{"compound": "gas-phase reaction Fe(nacnac)2 → Fe(nacnac) + nacnac", "system": "nacnac: N,N'-dimethyl-2,4-pentanediiminato", "method": "PBE0-D3(BJ)", "remark": "a ground state's spin is unsure", "d_reactant(Fe-N), leaving ligand [Å]": 1.995, "cumulative Wiberg-Mayer bond order of the leaving ligand to the remaining fragment": 0.73, "sum of Bader atomic charges over the leaving ligand in the reactant [e]": -0.68, "electronic dissociation energy to unrelaxed fragments [kJ mol⁻¹]": 522}
{"compound": "gas-phase reaction Fe(CO)4(N2) → Fe(CO)4 + N2", "method": "PBE0-D3(BJ)", "d_reactant(Fe-N), leaving ligand [Å]": 1.877, "cumulative Wiberg-Mayer bond order of the leaving ligand to the remaining fragment": 0.43, "relaxed force constant of the bond that breaks [N/m]": 181, "sum of Bader atomic charges over the leaving ligand in the reactant [e]": -0.11, "electronic dissociation energy to unrelaxed fragments [kJ mol⁻¹]": 135}